First-principles data

We ran B3LYP-D4/C-PCM with 12 explicit outer waters on Cu(C6H15NO3)(H2O)²⁺ (aq) (trigonal bipyramidal, doublet, ligand bound by 3 alcohol OH and 1 amine N, protonated at coordinated alcohol O ×3; ligand, in any protonation state: triethanolamine) and found that its avg. d(Cu–N_amine) is 2.030 angstrom, its ⟨r(Cu–OH_alcohol)⟩ is 2.097 angstrom, its average Cu–OH₂ bond length is 1.956 angstrom, its number of solute–outer water hydrogen bonds with the solute as donor is 5 and its number of hydrogen bonds accepted from outer-sphere water molecules is 3.